Compound, System, Theory, Remark, Result
amorphous indium-gallium oxide (1:5 In:Ga), "Ga atom (bonded to 5 O at 1.83 to 2.17 Å), quenched sample no. 7, free of defects", LAK on r2SCAN geometries, such values missed their lab check; a learned potential made the glass, ⁷¹Ga quadrupolar coupling constant C_Q 20.0 MHz
amorphous indium-gallium oxide (1:2 In:Ga), "Ga atom (neighbours O at 1.85, 1.85, 1.85 and 1.87 Å; nearest metal Ga at 2.94 Å; 2.57 Å from the defect) at an O vacancy (charge +2; the missing O was bonded to 3 Ga; nearest metals Ga at 2.2 Å, Ga at 2.6 Å, Ga at 2.6 Å, Ga at 3.1 Å and Ga at 3.2 Å)", LAK on r2SCAN geometries, such values missed their lab check; a learned potential made the glass; includes a lasting rearrangement of the glass, ⁷¹Ga quadrupolar coupling constant C_Q 22.3 MHz; asymmetry ηQ of the quadrupole coupling tensor 0.40
"amorphous multicomponent oxide with In, Ga and Zn cations in a mole ratio of 2:3:1", "Ga atom (bonded to 4 O; 3.11 Å from the defect) at interstitial H (charge -1; as H on metal; nearest metals Ga at 1.5 Å, Ga at 2.4 Å, Ga at 2.8 Å, Ga at 3.1 Å and Ga at 3.3 Å)", r2SCAN, such values missed their lab check; a learned potential made the glass; usually not the lowest form at this charge; includes a lasting rearrangement of the glass, ⁷¹Ga quadrupolar coupling constant C_Q -19.4 MHz; asymmetry ηQ of the quadrupole coupling tensor 0.59
amorphous gallium-zinc oxide (5:1 Ga:Zn), "Ga atom (bonded to 5 O at 1.87 to 2.01 Å), quenched sample no. 8, free of defects", LAK on r2SCAN geometries, such values missed their lab check; a learned potential made the glass, ⁷¹Ga quadrupolar coupling constant C_Q 24.2 MHz
amorphous In-Ga-Zn oxide (In:Ga:Zn = 1:4:1), "Ga atom (neighbours O at 1.86, 1.86, 1.96, 1.97 and 1.99 Å; nearest metal Zn at 2.87 Å; 3.83 Å from the defect) at an O vacancy (charge +2; the missing O was bonded to 2 Ga and 1 Zn; nearest metals Ga at 2.2 Å, Zn at 2.5 Å, Ga at 2.9 Å, Ga at 3.0 Å and Ga at 3.2 Å)", r2SCAN, such values missed their lab check; a learned potential made the glass; includes a lasting rearrangement of the glass, ⁷¹Ga quadrupolar coupling constant C_Q -14.3 MHz; asymmetry ηQ of the quadrupole coupling tensor 0.69
amorphous gallium-zinc oxide (2:1 Ga:Zn), "Ga atom (bonded to 5 O; 3.60 Å from the defect) at an O vacancy holding one H (charge +1; as H on metal; the missing O was bonded to 2 Ga and 1 Zn; nearest metals Ga at 1.7 Å, Zn at 1.8 Å, Ga at 3.0 Å, Zn at 3.3 Å and Ga at 3.5 Å)", LAK on r2SCAN geometries, "such values missed their lab check; a learned potential made the glass; the sign means little, as η is near 1", ⁷¹Ga quadrupolar coupling constant C_Q -11.4 MHz
amorphous Ga2O3, "Ga atom (bonded to 5 O; 3.19 Å from the defect) at an O vacancy (charge +2; the missing O was bonded to 4 Ga; nearest metals Ga at 2.0 Å, Ga at 2.1 Å, Ga at 2.5 Å, Ga at 2.7 Å and Ga at 3.1 Å)", HSE06 on r2SCAN geometries, such values missed their lab check; a learned potential made the glass, ⁷¹Ga quadrupolar coupling constant C_Q -12.6 MHz